Simulation summary

With DFT-r2SCAN, we obtain for Fe<sub>2</sub>ZrSi<sub>2</sub> in I4/mmm a surface energy of the most stable facet and termination of 1.66 J/m² and a work function ϕ of the energetically favoured termination of the easiest-to-form crystal face of 4.34 eV.

Calculations on the (101) surface of IrIn3 in P42/mnm with RPBE yield a surface energy of 0.53 J/m².

With rev-vdW-DF2, we obtain for Cu<sub>2</sub>BaO<sub>2</sub> in I4<sub>1</sub>/amd a formation energy from the elements of -1.48 eV per atom.

With DFT-HSE06, we obtain for NaDyW2O8 in P2/c a volume of 12.5 A^3/atom.

Calculations on Sc<sub>2</sub>YLiTe<sub>4</sub> in I4/mmm with r²SCAN+rVV10 yield a formation energy from the elements of -1.40 eV per atom.

With DFT-r2SCAN, we obtain for Ca3Cu4 in Immm a bulk modulus B of 44 GPa.

Experiment gives ThGeSe (phase not stated) a density of 8.75 g/cm³ (tetragonal, experimental density). Calculations on ThGeSe in I4/mmm with DFT-r2SCAN yield a mass density of 8.75 g/cm3, a formation energy with respect to competing phases of -97 meV per atom, a cohesive energy of 5.56 eV per atom and a total DOS at the Fermi energy of 0.16 per eV per atom.

Calculations on CaAg4Al2 in I4/mmm with DFT-r2SCAN yield a shear modulus of 30 GPa and a Young's modulus of elasticity of 81 GPa.